Crystal & Case & Method & Defect formation enthalpy ΔH$_f$ [eV] \\
\hline
α-Ta$_2$C & neutral Ta-site vacancy, (0001) biaxial strain ε = -1.5%, 27-atom cell, C-rich limit & DFT-PBEsol & 4.32 \\